Simulation summary

formula & system & method & remark & zinc 2p core-level binding energy minus its mean value in the film without defects [eV] \\
\hline
amorphous InGaZnO4 & Zn atom (neighbours O at 1.85, 1.93, 2.02 and 2.07 Å; nearest metal Ga at 2.93 Å), defect-free, quenched sample 4 & HSE06 ΔSCF on r²SCAN geometries & not checked against measurements; a learned potential made the glass & -0.09 \\